* orthorhombic In2PdSr [Cmcm, no. 63]: DFT-r2SCAN crystal density 7.12 g/cm3, decomposition energy ΔEd (compound minus competing phases) -36 meV/atom, E_coh per atom 3.37 eV/atom, Fermi-level density of states 0.40 per eV per atom
* Y2C2HBr [Cm]: DFT-r2SCAN ω_log (r2SCAN) 25.9 meV, clean-limit London penetration depth (r2SCAN) 69 nm, clean-limit coherence length (r2SCAN) 40 nm, r2SCAN superconducting gap anisotropy on the Fermi surface 38 %, r2SCAN-calculated λ × mean-squared phonon energy 1792 meV²